Simulation summary

TiOF$_{2}$ (titanyl fluoride) in P4/mmm, at 4.5 GPa by LDA => harmonic average of the effective mass of holes over crystal directions 0.547 m_0
ZrSiC2 in P3m1 by LAK => harmonic average of the effective mass of holes over crystal directions 0.821 m_0
Ga$_{3}$Sc$_{4}$BN$_{8}$ in Pm, at 1.5 GPa by GLLB-SC => harmonic average of the effective mass of holes over crystal directions 1.250 m_0
Mo$_{4}$SSe$_{7}$ in Pm by LDA => harmonic average of the effective mass of holes over crystal directions 0.917 m_0
ZrTiSn$_{2}$S$_{8}$ (zirconium titanium tin sulfide), sheet, +0.75% biaxial strain in its plane by PBEsol => harmonic average of the effective mass of holes over crystal directions 0.642 m_0, energy relative to the unstrained structure 0.725 meV/atom, mean in-plane 2D stress (positive = tensile) 0.611 N/m
ScSbSeTe$_{2}$ in P2$_{1}$/m by SCAN => harmonic average of the effective mass of holes over crystal directions 0.337 m_0
ScAlO$_{3}$ (scandium orthoaluminate) in I4/mcm by PBE (remark: doubtful) => harmonic average of the effective mass of holes over crystal directions 1.122 m_0
Ba2SrTi3O9 in P4mm, +2.4% biaxial strain in the (001) plane by PBEsol (remark: doubtful) => harmonic average of the effective mass of holes over crystal directions 1.188 m_0
BiGe$_{2}$SbTe$_{5}$ in P3m1 by r2SCAN => harmonic average of the effective mass of holes over crystal directions 0.075 m_0
NaAlTe$_{2}$ (sodium aluminum telluride) in I4/mcm, +4.5% uniaxial strain along [100] by SCAN (remark: doubtful) => harmonic average of the effective mass of holes over crystal directions 0.724 m_0
Li$_{2}$HfWO$_{6}$ (lithium hafnium tungsten oxide) in R3, +1.2% uniaxial strain along [0001] by PBE => harmonic average of the effective mass of holes over crystal directions 2.140 m_0, energy relative to the unstrained structure 0.906 meV/atom, axial stress under uniaxial loading (tensile positive) 2.437 GPa
YAlN$_{2}$ (yttrium aluminum nitride) in P$\bar{6}$m2 by PBEsol => harmonic average of the effective mass of holes over crystal directions 0.208 m_0, G$_{VRH}$ 53.21 GPa, Young's modulus (Voigt–Reuss–Hill average) 143.1 GPa, elastic stiffness constant C$_{11}$ 201.2 GPa, elastic stiffness constant C$_{12}$ 170.3 GPa
cubic aluminium arsenide, +1.5% uniaxial strain along [111] by WC => harmonic average of the effective mass of holes over crystal directions 0.226 m_0
Cs$_{2}$LiBiBr$_{6}$ (cesium lithium bismuth bromide) in P4/mmm by PBEsol => harmonic average of the effective mass of holes over crystal directions 1.541 m_0
Na2O in Pnma, +3% uniaxial strain along [100] by LDA (remark: doubtful) => harmonic average of the effective mass of holes over crystal directions 0.987 m_0
BiNaPI in R3m by PBEsol => harmonic average of the effective mass of holes over crystal directions 0.444 m_0
InBPSb in R3m by PBEsol => harmonic average of the effective mass of holes over crystal directions 0.152 m_0, G$_{VRH}$ 46.25 GPa, Young's modulus (Voigt–Reuss–Hill average) 115.6 GPa, elastic stiffness constant C$_{11}$ 141.9 GPa, elastic stiffness constant C$_{12}$ 41.02 GPa
Al$_{3}$GaO$_{6}$ (aluminum gallium oxide) in R3 by LDA => harmonic average of the effective mass of holes over crystal directions 1.880 m_0
PbTi$_{2}$SnO$_{6}$ (lead titanium tin oxide) in P4mm, -1.5% biaxial strain in the (110) plane by r2SCAN => harmonic average of the effective mass of holes over crystal directions 0.491 m_0, energy relative to the unstrained structure 2.944 meV/atom, mean biaxial stress (tension positive) -2.152 GPa
ZrO$_{2}$ (zirconium(IV) oxide) in P4$_{2}$/nmc, +1% uniaxial strain along [110] by LDA (remark: doubtful) => harmonic average of the effective mass of holes over crystal directions 1.493 m_0
Al$_{2}$SeS in Pmn2$_{1}$ by r2SCAN => harmonic average of the effective mass of holes over crystal directions 0.975 m_0
Ba$_{2}$ZrPbO$_{6}$ (barium zirconium lead oxide) in P4/mmm by RPBE (remark: doubtful) => harmonic average of the effective mass of holes over crystal directions 1.535 m_0
GaSr$_{3}$PO$_{7}$ in P6$_{3}$mc by r2SCAN (remark: doubtful) => harmonic average of the effective mass of holes over crystal directions 6.995 m_0
Sc$_{2}$GeSiO$_{7}$ in Cm, +0.8% biaxial strain in the (010) plane by PBE (remark: doubtful) => harmonic average of the effective mass of holes over crystal directions 2.543 m_0
Zn$_{3}$Ga$_{2}$O$_{6}$ (zinc gallium oxide) in R3m, +3% shear strain between [11-20] and [1-100] by PBE => harmonic average of the effective mass of holes over crystal directions 0.944 m_0, energy relative to the unstrained structure 1.269 meV/atom, τ 1.159 GPa
β-trisilicon tetranitride, +3% shear strain between [11-20] and [1-100] by PBEsol => harmonic average of the effective mass of holes over crystal directions 1.015 m_0, energy relative to the unstrained structure 3.228 meV/atom, τ 3.300 GPa
Pb2HfTiO6 in R3m by PBEsol => harmonic average of the effective mass of holes over crystal directions 0.623 m_0, ΔE (vs. Pmm2 phase) -1.44 meV/atom
Sn$_{3}$GeSSe$_{7}$, sheet, -1% biaxial strain in its plane by PBE+D3(BJ) => harmonic average of the effective mass of holes over crystal directions 0.335 m_0
Sc$_{2}$Li$_{2}$SiGe$_{3}$O$_{12}$ in P1 by PBE (remark: doubtful) => harmonic average of the effective mass of holes over crystal directions 2.646 m_0
Ge$_{3}$Si$_{7}$ in I$\bar{4}$m2 by r2SCAN => harmonic average of the effective mass of holes over crystal directions 0.192 m_0
LuTaO$_{4}$ (lutetium orthotantalate) in P$\bar{4}$m2 by PBE => harmonic average of the effective mass of holes over crystal directions 1.454 m_0
Sn$_{2}$CSiO$_{8}$ in C2, +3% biaxial strain in the (100) plane, other dimensions held by PBEsol+D3(BJ) (remark: doubtful) => harmonic average of the effective mass of holes over crystal directions 8.532 m_0